DFT results

We ran r2SCAN+D3(BJ) on W4S3Se5 [Cm] (Cm order with 45% unlike pairs) and found that its mass density is 8.647 g cm⁻³, its average nearest-neighbor distance is 2.456 angstrom, its length of lattice vector a is 26.35 angstrom, its lattice constant b is 3.249 angstrom, its c-axis lattice parameter is 5.625 angstrom and its β angle of the conventional unit cell is 102.0 °.

When CaSrSn2O6 [P4/mmm] (at 6 GPa) is calculated with PW91, the effective mass of electrons is 0.22 m₀.